{"formula": "monoclinic Zr4CoGe3", "sg": "No. 6", "xc": "r²SCAN", "stiffness coefficient c11 [GPa]": 260, "stiffness coefficient c12 [GPa]": 79.0, "stiffness coefficient c13 [GPa]": 75.9, "stiffness coefficient c22 [GPa]": 202, "stiffness coefficient c23 [GPa]": 113, "stiffness coefficient c33 [GPa]": 202}
{"formula": "tetragonal Ca2RuO4", "sg": "No. 139", "xc": "r²SCAN", "asymptotic Curie temperature [K]": 280}
{"formula": "HfTi3As2", "sg": "I4mm", "xc": "r²SCAN", "shear modulus μ [GPa]": 71.2, "Young's modulus [GPa]": 184, "negative ratio of transverse to axial strain": 0.29, "crystal density [g/cm³]": 7.86, "bulk modulus (K) [GPa]": 147, "Ranganathan–Ostoja-Starzewski anisotropy index": 0.66}
{"formula": "tetragonal BaLa2CoS5", "sg": "No. 140", "xc": "r²SCAN", "atomization energy per atom [eV/atom]": 5.35, "crystal density [g/cm³]": 4.86}
{"formula": "Ca2Pd2Cu", "sg": "Immm", "xc": "r²SCAN", "shortest Pd–Cu distance [Å]": 2.56, "shortest Ca–Pd distance [Å]": 2.96}
{"formula": "rhombohedral CsCeIn2I6", "sg": "No. 146", "xc": "HSE", "calculated direct band gap [eV]": 2.91}
{"formula": "Li2PuZr2Se6", "sg": "C2/m", "xc": "r²SCAN", "lithium electric field gradient (Vzz) [×10²¹ V/m²]": 0.03, "zirconium electric field gradient (Vzz) [×10²¹ V/m²]": 1.55, "asymmetry parameter of the electric field gradient at Zr": 0.95, "Zr quadrupolar coupling constant CQ (absolute value) [MHz]": 6.62, "frequency of the uppermost Zr NQR line [MHz]": 1.77}
{"formula": "CaPdP", "sg": "P-6m2", "xc": "r²SCAN", "volume per atom [Å3/atom]": 20}